DFT results

* Mg3In2SnO8 (Cm), point defect Mg_In (q = 0) (site 1 of 2), 28-atom cell, chemical potentials of the pure elements: DFT (r2SCAN) formation energy 0.27 eV
* Mg14GaSn (P-6m2), point defect V_Mg (q = 0) (next to 1 Ga, 10 Mg and 1 Sn), 32-atom cell, chemical potentials of the pure elements: DFT (r2SCAN) formation energy 0.74 eV
* InGa3S4 (R3m), point defect V_In (q = 0), 32-atom cell, chemical potentials of the pure elements: rVV10 formation energy 2.93 eV
* Pt5S4Se3Te3 (P3m1), point defect Te_i (q = 0), 45-atom cell, chemical potentials of the pure elements: HSE06+D3(BJ) (remark: doubtful: it includes the strain energy of another functional's geometry) formation energy 1.18 eV
* Y5Ni2Sn (Fmmm), point defect Sn_Ni (q = 0), 32-atom cell, chemical potentials of the pure elements: DFT (r2SCAN) formation energy -1.06 eV
* Ti3SnC (Cmcm), point defect V_Sn (q = 0), 30-atom cell, chemical potentials of the pure elements: SevenNet-l3i5 (machine-learned potential) formation energy 2.29 eV
* dittmarite-type KH2CoPO5, point defect P_Co (q = 0), 40-atom cell, chemical potentials of the pure elements: r2SCAN+rVV10 (remark: doubtful: it includes the strain energy of another functional's geometry) formation energy 2.28 eV
* In2Ga2STe5 (Cm), point defect V_Ga (q = 0) (site 2 of 2), 30-atom cell, chemical potentials of the pure elements: DFT (LDA) (remark: doubtful: it includes the strain energy of another functional's geometry) formation energy 1.55 eV
* Cr8Co (I4/mmm), point defect V_Cr (q = 0) (next to 2 Co and 6 Cr), 27-atom host supercell, Co-rich regime: DFT (r2SCAN) (remark: doubtful: the cells may be in different spin or electronic states, so their differences needn't come from the stated change) formation energy 2.77 eV
* Ta2NbV3N6 (P-6), point defect Nb_Ta (q = 0) (site 1 of 2), 36-atom cell, chemical potentials of the pure elements: DFT-PBEsol formation energy 0.11 eV
* Ta2RuNiSi2 (R3m), point defect V_Ta (q = 0) (next to 1 Ni and 3 Ru), 24-atom cell, chemical potentials of the pure elements: r2SCAN+rVV10 formation energy 3.09 eV
* Ca2MnPd3As4 (P-4m2), point defect Mn_Pd (q = 0) (4-fold site), 30-atom cell, chemical potentials of the pure elements: DFT-PBEsol formation energy 1.26 eV
* Pb5Sn3SeTe7 (Cm), point defect V_Sn (q = 0) (site 1 of 3), 48-atom cell, chemical potentials of the pure elements: hybrid DFT (HSE06) (remark: doubtful: it includes the strain energy of another functional's geometry) formation energy 1.26 eV
* Pt3Ag4 (R3), point defect Pt_Ag (q = 0) (site 1 of 2), 28-atom host supercell, Ag-rich regime: DFT-PBEsol formation energy -0.09 eV
* Li2InGaSe4 (I-4), point defect Ga_Li (q = 0) (site 1 of 2), 40-atom cell, chemical potentials of the pure elements: DFT-PBEsol formation energy 2.84 eV
* Na4MgSi2Se6 (C2), point defect V_Se (q = 0) (site 1 of 3), 26-atom cell, chemical potentials of the pure elements: optB86b-vdW (remark: doubtful: it includes the strain energy of another functional's geometry) formation energy 2.62 eV
* SrRh4Si3 (P4/mmm), point defect Si_Rh (q = 0), 32-atom cell, chemical potentials of the pure elements: mBEEF (remark: doubtful: it includes the strain energy of another functional's geometry) formation energy 1.69 eV
* ScNb2B6 (P-31m), point defect V_Sc (q = 0), 54-atom cell, chemical potentials of the pure elements: DFT (LDA) (remark: doubtful: it includes the strain energy of another functional's geometry) formation energy 4.44 eV
* Sc3Ge4 (Cmcm), neutral Ge-on-Sc antisite (8-fold site), 42-atom cell, Sc-rich: r2SCAN+rVV10 formation energy 5.24 eV
* WPt6Ag (P4/mmm), point defect V_W (q = 0), 32-atom cell, chemical potentials of the pure elements: MS-B86bl formation energy 1.94 eV
* ZrTi4Se10 (P-3m1), neutral Se vacancy (site 2 of 5), 45-atom cell, from the pure elements: r2SCAN+D3(BJ) formation energy 2.37 eV
* IrCo6Ni (P-6m2), point defect V_Co (q = 0) (site 2 of 2), 24-atom cell, chemical potentials of the pure elements: r2SCAN+rVV10 formation energy 2.02 eV
* CaCu2P2 (P4/nmm), point defect Ca_Cu (q = 0) (5-fold site), 30-atom cell, chemical potentials of the pure elements: DFT (r2SCAN) (remark: doubtful: the cell, or its vacuum, may be too small for this result) formation energy 0.80 eV
* Sc2Hf2Zr (R-3m), point defect Zr_Sc (q = 0), 35-atom cell, chemical potentials of the pure elements: hybrid DFT (HSE06) (remark: doubtful: it includes the strain energy of another functional's geometry) formation energy -0.10 eV
* Ta5Nb7 (Cmmm), neutral Ta vacancy (site 1 of 3), 24-atom cell, Nb-rich: PET-MAD-S 1.6 (machine-learned potential) formation energy 2.89 eV
* CdIn2SeTe3 (P1), point defect V_In (q = 0) (site 1 of 2), 35-atom cell, chemical potentials of the pure elements: r2SCAN+SOC (remark: doubtful: it includes the strain energy of another functional's geometry) formation energy 3.36 eV
* Mg3Au2In (Pmc2_1), point defect V_Au (q = 0) (next to 1 In and 8 Mg), 24-atom cell, chemical potentials of the pure elements: DFT-PBEsol formation energy 1.70 eV
* WPd6Zn (P4/mmm), point defect V_Pd (q = 0) (next to 8 Pd, 2 W and 2 Zn), 32-atom cell, chemical potentials of the pure elements: OFR2 (remark: doubtful: it includes the strain energy of another functional's geometry) formation energy 2.02 eV
* Ta3W3Mo (Cm), point defect V_Mo (q = 0), 28-atom cell, chemical potentials of the pure elements: hybrid DFT (HSE06) (remark: doubtful: it includes the strain energy of another functional's geometry) formation energy 4.38 eV
* Hf2SnGeO8 (Pmmm), point defect V_Ge (q = 0), 48-atom cell, chemical potentials of the pure elements: DFT (r2SCAN) formation energy 10.25 eV
* Sn6GeSi9 (Cm), point defect V_Sn (q = 0) (site 1 of 6), 48-atom cell, chemical potentials of the pure elements: DFT-PBEsol (remark: doubtful: a label or description may not fit the structure that was computed) formation energy 2.01 eV
* La2Sc2Ge2N (I4/mmm), point defect V_Sc (q = 0), 35-atom cell, chemical potentials of the pure elements: hybrid DFT (HSE06) (remark: doubtful: it includes the strain energy of another functional's geometry) formation energy 2.70 eV